| compound | method | remark | theoretical electronic band gap of the insulating layer [eV] |
|---|---|---|---|
| amorphous Si0.8Sc0.2O1.9 on 4H-SiC | dielectric-dependent PBE0 | a learned potential made the glass | 9.05 |
| a-ErTaO4/4H-SiC stack | dielectric-dependent PBE0 | a learned potential made the glass; 4f levels left out | 5.70 |
| a-Sc0.5Sn0.5O1.07N0.46/4H-SiC stack | dielectric-dependent PBE0 | a learned potential made the glass | 3.07 |
| a-Ti0.7Mg0.3O1.7/4H-SiC stack | dielectric-dependent PBE0 | a learned potential made the glass | 4.99 |
| a-Zr0.9Si0.1O2/4H-SiC stack | dielectric-dependent PBE0 | a learned potential made the glass | 5.70 |
| amorphous La0.9Ca0.1O1.45 on 4H-SiC | dielectric-dependent PBE0 | a learned potential made the glass | 4.76 |
| amorphous Sc0.6Ga0.4O1.5 on 4H-SiC | dielectric-dependent PBE0 | a learned potential made the glass | 5.43 |
| amorphous Sc0.6Hf0.4O1.7 on 4H-SiC | dielectric-dependent PBE0 | a learned potential made the glass | 6.10 |
| amorphous Ta0.7Si0.3O2.35 on GaN | dielectric-dependent PBE0 | a learned potential made the glass | 6.19 |
| a-Al0.5B0.5O0.91N0.39/GaN stack | dielectric-dependent PBE0 | a learned potential made the glass | 6.79 |
| a-Lu0.9La0.1O1.5/GaN stack | dielectric-dependent PBE0 | a learned potential made the glass | 5.42 |
| a-Al2Sr2O5/GaN stack | dielectric-dependent PBE0 | a learned potential made the glass | 6.14 |
| a-Ta0.7Sc0.3O1.6N0.4/GaN stack | dielectric-dependent PBE0 | a learned potential made the glass | 4.54 |
| a-Mg0.6Al0.4O1.2/GaN stack | dielectric-dependent PBE0 | a learned potential made the glass | 6.40 |
| amorphous Al0.9Sn0.1O0.94N0.4 on GaN | dielectric-dependent PBE0 | a learned potential made the glass | 4.39 |
| a-Hf0.9Al0.1O1.95/4H-SiC stack | dielectric-dependent PBE0 | a learned potential made the glass | 6.07 |
| amorphous Mg0.7Zr0.3O1.3 on GaN | dielectric-dependent PBE0 | a learned potential made the glass | 5.96 |
| amorphous Sc0.8Ti0.2O1.6 on 4H-SiC | dielectric-dependent PBE0 | a learned potential made the glass | 5.54 |
| amorphous Al0.7Sn0.3O1N0.43 on GaN | dielectric-dependent PBE0 | a learned potential made the glass | 3.67 |
| a-HfO1.22N0.52/4H-SiC stack | dielectric-dependent PBE0 | a learned potential made the glass | 4.31 |
| amorphous Ca0.6Ta0.4O1.6 on GaN | dielectric-dependent PBE0 | a learned potential made the glass | 6.44 |
| a-Hf0.6Mg0.4O1.6/4H-SiC stack | dielectric-dependent PBE0 | a learned potential made the glass | 6.24 |
| a-LaScO3/4H-SiC stack | dielectric-dependent PBE0 | a learned potential made the glass | 5.46 |
| a-Y0.9In0.1O1.5/4H-SiC stack | dielectric-dependent PBE0 | a learned potential made the glass | 5.24 |